Simulation summary

Si dangling bond back-bonded to three N atoms near the interface of Si3N4 on the polar faces of GaN, 5.1 Å into the amorphous Si3N4 from interface 2, the N face, (000-1), of GaN against Si3N4, total charge 0, reaction: Si-H + H′2 → Si-H′ + HH′ by RPBE (remark: one path at one site in one model; not checked against measurements) -> energy of the initial state relative to the neutral passivated site alone and H2 in the gas 0.84 eV, energy of the final state relative to the neutral passivated site alone and H2 in the gas 0.84 eV
near-interface N dangling bond back-bonded to two Si for Si2N2O on Si(001), 4.6 Å into the amorphous Si2N2O from interface 1, total charge 0, reaction: N-H + H′2 → N-H′ + HH′ by r2SCAN+rVV10 (remark: one path at one site in one model; not checked against measurements) -> energy of the initial state relative to the neutral passivated site alone and H2 in the gas 0.39 eV, energy of the final state relative to the neutral passivated site alone and H2 in the gas 0.39 eV
Si dangling-bond defect of the Si_2O≡Si type near the interface of HfO2 on Si(001), 0.6 Å into the Si from interface 2, the lower (001) face of Si against HfO2, total charge 0, reaction: Si-H + H′2 → Si-H′ + HH′ by r²SCAN (remark: one path at one site in one model; the reactants have a lower arrangement; the same calculation in HSE06 missed its lab check) -> energy of the initial state relative to the neutral passivated site alone and H2 in the gas 0.50 eV
N DB with two Si back bonds and one Ga back bond near the Si3N4/Al0.25Ga0.75N interfaces on the polar faces, 1.1 Å into the amorphous Si3N4 from interface 1, the metal face, (0001), of Al0.25Ga0.75N against Si3N4, total charge 0, reaction: N-H + H′2 → N-H′ + HH′ by HSE06 (remark: one path at one site in one model; an end point may not be fully relaxed; the path dips below its start; not checked against measurements) -> energy of the initial state relative to the neutral passivated site alone and H2 in the gas 1.96 eV
SiO2 on Si(001), Si dangling bond (backed by three Si, a model of the Pb1 centre) near the interface, 0.6 Å into the Si from interface 2, total charge 0, reaction: Si-H + H′2 → Si-H′ + HH′ by RPBE (remark: one path at one site in one model; the same calculation in HSE06 missed its lab check) -> energy of the initial state relative to the neutral passivated site alone and H2 in the gas 0.68 eV, energy of the transition state relative to the neutral passivated site alone and H2 in the gas 3.06 eV, energy of the final state relative to the neutral passivated site alone and H2 in the gas 0.47 eV
O dangling bond (backed by two Hf) near the interface of amorphous HfO2 on monolayer WS2, 1.1 Å into the amorphous HfO2 from interface 2, total charge 0, reaction: O-H + H′2 → O-H′ + HH′ by RPBE (remark: one path at one site in one model; not checked against measurements) -> energy of the initial state relative to the neutral passivated site alone and H2 in the gas 0.89 eV, energy of the transition state relative to the neutral passivated site alone and H2 in the gas 3.53 eV, energy of the final state relative to the neutral passivated site alone and H2 in the gas 0.89 eV
SiO2 on Si0.75Ge0.25(001) strained to Si, Si dangling bond (backed by two Si and one Ge, a model of the Pb1 centre) near the interface, 1.0 Å into the Si0.75Ge0.25 from interface 1, total charge 0, reaction: Si-H + H′2 → Si-H′ + HH′ by RPBE (remark: one path at one site in one model; the same calculation in HSE06 missed its lab check) -> energy of the initial state relative to the neutral passivated site alone and H2 in the gas 0.43 eV, energy of the transition state relative to the neutral passivated site alone and H2 in the gas 2.86 eV, energy of the final state relative to the neutral passivated site alone and H2 in the gas 0.15 eV
Ga2Al≡N• dangling-bond center near the Al2O3/Al0.25Ga0.75N(0001) interface, 1.1 Å into the Al0.25Ga0.75N from interface 2, the N face, (000-1), of Al0.25Ga0.75N against Al2O3, total charge 0, reaction: N-H + H′2 → N-H′ + HH′ by HISS (remark: one path at one site in one model; not checked against measurements) -> energy of the initial state relative to the neutral passivated site alone and H2 in the gas 1.36 eV, energy of the transition state relative to the neutral passivated site alone and H2 in the gas 4.27 eV, energy of the final state relative to the neutral passivated site alone and H2 in the gas 1.36 eV